According to r²SCAN, LuZrTi2P2 [I4mm] (+0.75% biaxial strain in the (001) plane) has a volume of 17 Å³ per atom.

At the SCAN level, ZnZr3 [Pmmn] (with the lattice vectors of MgZr3) shows a density of states within about 0.2 eV of the Fermi level of 0.977 states/eV per atom.

According to HISS, Y2ZnIn [P4/mmm] (uniaxial [001] strain of -1.2%) (remark: without LO-TO splitting) has a top optical phonon of 166 cm⁻¹.

At the N12 level, BaGa [Imma] shows a density of states within about 0.2 eV of the Fermi level of 0.745 states/eV per atom and a mean Fermi velocity of 4.222 10⁵ m/s.

According to GGA-PBEsol, SrSc2O4 [Fd-3m] has a static permittivity of 21.

At the LDA level, BaIrTe [P-6m2] (remark: doubtful) shows a mean Fermi velocity of 3.505 10⁵ m/s.

According to rev-vdW-DF2, ordered TiSSe0.5Te0.5 [P3m1] (remark: without LO-TO splitting) has a top optical phonon of 360 cm⁻¹.

At the HISS level, Pb5SnTe6 [C2/m] (+1.5% biaxial strain in the (100) plane) shows a calculated band gap of 0.9 eV.

According to GGA-PBEsol, CsTlTe [P3m1] has a hole mass (harmonic mean over directions) of 0.880 m_e, a shear modulus (Hill average) of 5.40 GPa, a Young's modulus (Hill average) of 14.44 GPa, an elastic constant C11 of 24.11 GPa, an elastic constant C12 of 9.28 GPa and an elastic constant C13 of 12.78 GPa.

At the HSE level, Y2SiSe [P4/mmm] shows a bulk modulus of 76 GPa.

According to PET-OMAD-S (machine-learned potential), B2 ScPt [Pm-3m] (remark: without LO-TO splitting) has a top optical phonon of 165 cm⁻¹.

According to HSE, La2Ge2Se [R-3m] (under 6 GPa pressure) has a density of states within about 0.2 eV of the Fermi level of 0.237 states/eV per atom.

According to GGA-PBEsol, CsInCdBr6 [P312] has a volume of 38 Å³ per atom.

At the HSE level, InAgSSe [R-3m] (with the lattice vectors of YAgSSe) shows a calculated band gap of 0.0 eV.

At the GFN1-xTB (tight binding) level, ordered In0.6Al0.4P0.6As0.4 [Imm2] (+1% (001) biaxial strain) shows a lowest optical phonon at the zone centre (negative if imaginary) of 26.47 cm⁻¹.

At the r²SCAN level, BaPt2Zn2 [I4/mmm] shows a lowest optical phonon at the zone centre (negative if imaginary) of 63.78 cm⁻¹.

At the HSE level, CdIn2SiO6 [R3] (remark: doubtful) shows a hole mass (harmonic mean over directions) of 1.485 m_e.

At the LDA level, ReB2-type RuB2 [P63/mmc] shows a density of states within about 0.2 eV of the Fermi level of 0.349 states/eV per atom.

According to WC, Mg2NaInSe4 [Cm] has a calculated band gap of 0.9 eV.

At the HSE level, Ba4SeS2Te [Pmmm] shows a calculated band gap of 2.6 eV.

According to r²SCAN, NbWTa2Si4 [Pmm2] has a density of states within about 0.2 eV of the Fermi level of 0.434 states/eV per atom.

According to PET-MAD-S 1.6 (machine-learned potential), La3O4Br [P4/mmm] has a shear modulus (Hill average) of 21.31 GPa, a Young's modulus (Hill average) of 57.22 GPa, an elastic constant C11 of 135.3 GPa, an elastic constant C12 of 56.74 GPa, an elastic constant C13 of 28.02 GPa and an elastic constant C33 of 79.64 GPa.

At the evGW0@r2SCAN level, LaAuS2 [Pnnm] shows a calculated smallest direct gap of 2.492 eV.

According to r²SCAN, Al3BP4 [Pmm2] has a calculated smallest direct gap of 1.286 eV.